Simulation summary

r²SCAN+rVV10 predicts that NbBr2Cl2 (Immm) has a BTE-calculated LTC along the a axis at 300 K using r2SCAN of 4.69 W m-1 K-1, a κL along b at 300 K (r2SCAN, phonon BTE) of 0.72 W m-1 K-1, a c-axis κ_lat at 300 K from first-principles Boltzmann transport (r²SCAN) of 0.53 W m-1 K-1, a mean free path above which phonons carry half of the heat at 300 K (Boltzmann transport, r²SCAN) of 12.7 nm, a κL (avg., isotopically pure, 300 K, r2SCAN-BTE) of 2.01 W m-1 K-1 and a four-phonon scattering rate of heat-carrying phonons normalized to their total rate at 300 K (Boltzmann equation, r2SCAN functional) of 26.1 %.
r²SCAN+rVV10 predicts that CaLa2Se4 (I-42d) has a BTE-calculated LTC along the a axis at 300 K using r2SCAN of 1.49 W m-1 K-1, a κL along b at 300 K (r2SCAN, phonon BTE) of 1.49 W m-1 K-1, a c-axis κ_lat at 300 K from first-principles Boltzmann transport (r²SCAN) of 1.54 W m-1 K-1, a mean free path above which phonons carry half of the heat at 300 K (Boltzmann transport, r²SCAN) of 12.7 nm, a κL (avg., isotopically pure, 300 K, r2SCAN-BTE) of 1.52 W m-1 K-1 and a four-phonon scattering rate of heat-carrying phonons normalized to their total rate at 300 K (Boltzmann equation, r2SCAN functional) of 9.0 %.
DFT (r2SCAN) predicts that Ga2 S1 Si1 (I4̄2d, tetragonal) has a BTE-calculated LTC along the a axis at 300 K using r2SCAN of 12.86 W m-1 K-1, a κL along b at 300 K (r2SCAN, phonon BTE) of 12.86 W m-1 K-1, a c-axis κ_lat at 300 K from first-principles Boltzmann transport (r²SCAN) of 13.38 W m-1 K-1, a mean free path above which phonons carry half of the heat at 300 K (Boltzmann transport, r²SCAN) of 178.5 nm, a κL (avg., isotopically pure, 300 K, r2SCAN-BTE) of 13.23 W m-1 K-1 and a four-phonon scattering rate of heat-carrying phonons normalized to their total rate at 300 K (Boltzmann equation, r2SCAN functional) of 9.1 %.
r²SCAN+rVV10 predicts that Ni1 P2 Rb2 (Cmcm, orthorhombic) has a BTE-calculated LTC along the a axis at 300 K using r2SCAN of 1.17 W m-1 K-1, a κL along b at 300 K (r2SCAN, phonon BTE) of 0.95 W m-1 K-1, a c-axis κ_lat at 300 K from first-principles Boltzmann transport (r²SCAN) of 1.84 W m-1 K-1, a mean free path above which phonons carry half of the heat at 300 K (Boltzmann transport, r²SCAN) of 12.1 nm, a κL (avg., isotopically pure, 300 K, r2SCAN-BTE) of 1.33 W m-1 K-1 and a four-phonon scattering rate of heat-carrying phonons normalized to their total rate at 300 K (Boltzmann equation, r2SCAN functional) of 13.0 %.
r²SCAN+rVV10 predicts that P4 Rb2 Si1 Zn3 (C222, orthorhombic) has a BTE-calculated LTC along the a axis at 300 K using r2SCAN of 2.26 W m-1 K-1, a κL along b at 300 K (r2SCAN, phonon BTE) of 1.30 W m-1 K-1, a c-axis κ_lat at 300 K from first-principles Boltzmann transport (r²SCAN) of 2.24 W m-1 K-1, a mean free path above which phonons carry half of the heat at 300 K (Boltzmann transport, r²SCAN) of 19.7 nm, a κL (avg., isotopically pure, 300 K, r2SCAN-BTE) of 1.96 W m-1 K-1 and a four-phonon scattering rate of heat-carrying phonons normalized to their total rate at 300 K (Boltzmann equation, r2SCAN functional) of 13.9 %.
DFT (r2SCAN) predicts that As2 Mg1 (I4₁22, tetragonal) has a BTE-calculated LTC along the a axis at 300 K using r2SCAN of 6.26 W m-1 K-1, a κL along b at 300 K (r2SCAN, phonon BTE) of 6.26 W m-1 K-1, a c-axis κ_lat at 300 K from first-principles Boltzmann transport (r²SCAN) of 9.18 W m-1 K-1, a mean free path above which phonons carry half of the heat at 300 K (Boltzmann transport, r²SCAN) of 68.7 nm, a κL (avg., isotopically pure, 300 K, r2SCAN-BTE) of 7.30 W m-1 K-1 and a four-phonon scattering rate of heat-carrying phonons normalized to their total rate at 300 K (Boltzmann equation, r2SCAN functional) of 7.8 %.
DFT (r2SCAN) predicts that Ge1 In2 N4 Zn1 (I4̄2m, tetragonal) has a BTE-calculated LTC along the a axis at 300 K using r2SCAN of 38.94 W m-1 K-1, a κL along b at 300 K (r2SCAN, phonon BTE) of 38.94 W m-1 K-1, a c-axis κ_lat at 300 K from first-principles Boltzmann transport (r²SCAN) of 38.95 W m-1 K-1, a mean free path above which phonons carry half of the heat at 300 K (Boltzmann transport, r²SCAN) of 204.4 nm, a κL (avg., isotopically pure, 300 K, r2SCAN-BTE) of 40.29 W m-1 K-1 and a four-phonon scattering rate of heat-carrying phonons normalized to their total rate at 300 K (Boltzmann equation, r2SCAN functional) of 4.3 %.
r²SCAN+rVV10 predicts that Ag1 Ga1 S3 Zn1 (Cm, monoclinic) has a BTE-calculated LTC along the a axis at 300 K using r2SCAN of 2.51 W m-1 K-1, a κL along b at 300 K (r2SCAN, phonon BTE) of 3.61 W m-1 K-1, a c-axis κ_lat at 300 K from first-principles Boltzmann transport (r²SCAN) of 2.54 W m-1 K-1, a mean free path above which phonons carry half of the heat at 300 K (Boltzmann transport, r²SCAN) of 60.6 nm, a κL (avg., isotopically pure, 300 K, r2SCAN-BTE) of 2.98 W m-1 K-1 and a four-phonon scattering rate of heat-carrying phonons normalized to their total rate at 300 K (Boltzmann equation, r2SCAN functional) of 28.0 %.